[HSE06] diamond cubic Si (space group No. 227), In_Si, charge 0, spin 1/2, about Cs symmetry, nucleus: Si with 4 Si at 2.35 to 2.36 Å, 6.14 Å from the atom with the most spin, mean of 2 alike (remark: the cell is far too small for this state; the isotropic part lacks core polarization): smallest-magnitude principal value of the ²⁹Si hyperfine tensor = 1.22 MHz, ²⁹Si hyperfine parameter A2 (principal values ordered by magnitude) = 1.45 MHz, largest-magnitude principal value of the ²⁹Si hyperfine tensor = -9.05 MHz